{"compound": "IS", "space_group": "Aea2", "method": "r2SCAN+rVV10", "average electron effective mass [m_0]": 0.82}
{"compound": "hafnium telluride HfTe2", "space_group": "P-3m1", "method": "DFT-LDA", "remark": "doubtful", "average Fermi velocity [10⁵ m/s]": 5.198}
{"compound": "PbMgSSe", "space_group": "R3m", "method": "GLLB-SC", "hole effective mass (harmonic mean over directions) [m_0]": 1.448}
{"compound": "cesium hafnium titanium chloride Cs4HfTiCl12", "space_group": "R-3m", "system": "2 GPa", "method": "DFT (PBEsol)", "V/N [Å³ per atom]": 26.7}